* NiAg (R3̄m), +1.5% [0001] uniaxial strain, lateral dimensions fixed: EAM (force field) (remark: without LO-TO splitting) maximum zone-center phonon frequency (no LO-TO splitting) 211 cm⁻¹
* Ga₂In₂AsSb₃ (Pm): MACE-MPA-0 (machine-learned potential) E_form -0.16 eV per atom
* HCoS2 (Cmcm): GGA-PBEsol electronic DOS in a window of about ±0.2 eV centered on the Fermi energy 0.246 states/eV per atom
* orthorhombic SiS2 (Ibam), at 4 GPa: r2SCAN meta-GGA effective mass of electrons 0.59 m_0